DFT results

| Compound | Symmetry | System | Functional | r_min(N–Se), charge state q = +3 [Å] | r_min(N–Se), charge state q = +1 [Å] | r_min(N–Se), charge state q = -1 [Å] | r_min(N–Sb), charge state q = -3 [Å] |
|---|---|---|---|---|---|---|---|
| orthorhombic Sb2Se3 | Pnma | interstitial N | HSE06 | 1.84 | 1.83 | 1.87 | 2.03 |